Computed values

crystal, space group, case, method, remark, result
cubic ordered ZnSe0.875S0.125, "F-43m, cubic", -, DFT (r2SCAN), -, E_f -0.86 eV/atom
ZrO2, P21/c, "Ca migration by the interstitial mechanism, monoclinic, charge +2", DFT (r2SCAN), -, migration barrier within the (-1 0 2) plane 2.18 eV; upper bound on the 3D migration barrier 2.42 eV
rhombohedral Pt4B, "R-3m, rhombohedral", "neutral vacancy on the Pt sublattice (V_Pt), 6c site (0, 0, 0.09), under Pt-rich conditions", DFT (r2SCAN), -, E_f 0.81 eV
tetragonal SrCuSeF, "P4/nmm, tetragonal", "(101) face, terminated by Sr over CuF", DFT (r2SCAN), -, γ_surf 0.66 J/m2
tetragonal Sr3GeO5, "P4/ncc, tetragonal", "Cl-on-O substitution (Cl_O), Wyckoff 4c, x = 0.25, y = 0.25, z = 0.29, in the chemical potential limit that most favors the defect", r2SCAN with HSE06 band edges, further charges may be stable, ΔHf (EF = E_VBM + Eg/2) -0.18 eV
monoclinic LiPrO2, "P21/c, monoclinic", Li self-interstitial (Li_i), hybrid DFT (HSE06), further charges may be stable; 4f levels left out, (0/+) level relative to the valence band maximum 4.59 eV; (0/+) level's depth below the conduction band minimum 0.37 eV
Ca3Ge2P4, P21/c, "(10-1) surface, ending in Ge over GeP, from the bulk band edges", DFT (r2SCAN), -, EA 3.22 eV
orthorhombic MgHg2S3, "Imm2, orthorhombic", "(110) face, terminated by half a plane of Mg over S", r2SCAN+rVV10, -, outward displacement of the outermost Mg atoms relative to the slab centre -1.70 Å
VW2Al, Ama2, "(100) surface, ending in W over VWAl", DFT (r2SCAN), -, WF 3.72 eV
cubic Y3ScO6, "Ia-3, cubic", "neutral vacancy on the Y sublattice (V_Y), under yttrium-rich conditions", DFT (r2SCAN), -, E_f 13.61 eV
cubic antiperovskite Ca3BiN, -, "(110) face, terminated by half a plane of Ca over CaBiN, from the bulk band edges", hybrid DFT (HSE06), -, EA 0.92 eV
orthorhombic Si2Se, "Cmcm, orthorhombic", N-on-Se substitution (N_Se), r2SCAN+rVV10 with HSE06 band edges, -, (−/0) level relative to the valence band maximum 0.05 eV; (−/0) level's depth below the conduction band minimum 0.45 eV